DFT results

crystal & space group & system & method & remark & result \\
\hline
CuIn & P6/mmm & (10$\bar{1}$0) facet, film thickness 10.7 Å & r2SCAN & - & work function 4.40 eV \\
Na$_4$MgSiGeSe$_6$ & P1 & - & SevenNet-l3i5 (machine-learned potential) & - & K$_0$ 26 GPa \\
SrCo$_2$PAs & I4mm & (100) facet, film thickness 5.7 Å & PBEsol & - & mean distance to the closest neighbouring atom 2.356 angstrom; separation of the film's two opposite outermost atomic planes 4.167 angstrom; shortest interatomic distance 2.069 angstrom \\
BaTaSe3 & P63/mmc & - & vdW-DF-cx & - & mean density of states in a window of roughly ±0.2 eV centred on E$_F$ 0.379 states/eV per atom \\
Sc4C3 & I-43d & W substituting for Sc, 1 in 16 & TASK & doubtful & n at 589 nm 4.136 \\
Ru$_2$CoCu$_2$Al$_5$ & P4mm & substitutional Ni impurity at the Co site, sublattice concentration 1/4 & PET-OMat-S (machine-learned potential) & - & substitution energy -0.20 eV \\
Ti$_2$TaCo$_3$ & P4/mmm & - & PBEsol & - & mean atomic volume 12.9 A^3/atom \\
ScZrZn$_2$ & Fm$\bar{3}$m & neutral Zn on the Sc site, 32-atom host supercell, chemical potentials taken from the elemental phases & r2SCAN+SOC & - & formation enthalpy 0.86 eV \\
CuBiSe$_2$ & Pnma & substitutional Te impurity at the Se site (4-fold site), sublattice concentration 1/16 & r2SCAN+SOC & doubtful: it includes the strain energy of another functional's geometry & substitution energy 0.38 eV \\
Ta$_4$Pd & Fmmm & - & PBEsol & - & mean atomic volume 17.0 A^3/atom \\
KBr2Cl & Cm & Se substituting for Br (3-fold site), 1 in 16 & PBEsol & - & theoretical largest spacing between adjacent energy levels near the Fermi level 0.884 eV; theoretical gap between the highest occupied and lowest unoccupied levels 0.341 eV \\
Al$_5$P$_2$As$_2$Sb & Cm & (010) facet, film thickness 8.0 Å & BEEF-vdW & - & EA 4.35 eV \\